DFT results

Mo2TaVSe8 (Pmm2) was studied in r2SCAN+D3(BJ), where its net moment equals 0.1 μB per atom.